First-principles data

Within transition-state theory on rev-vdW-DF2//r2SCAN+rVV10 (no better than guessing on published processes), the initial uptake of TiBr4 with no inhibitor on bare TiN(100) against amorphous SiO₂ terminated by 4.1 OH per nm² (precursor partial pressure 10 Pa) (remark: this method missed its lab check on sticking probabilities; first steps on ideal surfaces, not a film's selectivity; one patch of a glass that a learned potential made; the reference surface relaxed to a lower form; the slab has a lower form; this approach missed its lab check on selectivity; uptake on SiO2 is rough; uptake on TiN(100) may be too high) is found to have a log10 of the uptake rate on TiN(100) over that on SiO2 (250 °C) of 4.0, a log10 of the uptake rate on TiN(100) over that on SiO2 (400 °C) of 4.2 and a log10 of the uptake rate on TiN(100) over that on SiO2 (550 °C) of 4.2.